Simulation summary

With PBE spin-spin tensor, we obtain for the +1 charge state of ClV with tin atoms in one side and one back position in 3C-SiC strained by (−2, +2, −2)% a spin-Hamiltonian parameter D of 1597 MHz and a ZFS parameter E of 18.4 MHz.
Calculations on the negatively charged NV center in diamond with back-site silicon with PBE spin-spin tensor yield a spin-Hamiltonian parameter D of 2752 MHz and a ZFS parameter E of 93.0 MHz.
Calculations on the NV⁻ defect with one back tin and two side carbon atoms in cubic SiC strained by (+2, +0.6, 0)% with PBE spin-spin tensor yield a spin-Hamiltonian parameter D of 1278 MHz and a ZFS parameter E of 633 MHz.